Simulation summary

| Formula | Symmetry | Case | Method | Remark | Electron effective mass m* [mₑ] |
|---|---|---|---|---|---|
| monoclinic Na6LiCuS4 | C2/m, monoclinic | - | DFT (PBE) | - | 0.34 |
| KAgCl2 | P-3m1 | - | DFT (r2SCAN) | - | 0.39 |
| monoclinic SnGe3Se3Te | Pm, monoclinic | - | rVV10 | - | 0.27 |
| trigonal In3GaSe3S | P3m1, trigonal | +1% biaxial strain in the (0001) plane | DFT (LDA) | doubtful: the gap is so narrow that the bands may be inverted | 0.06 |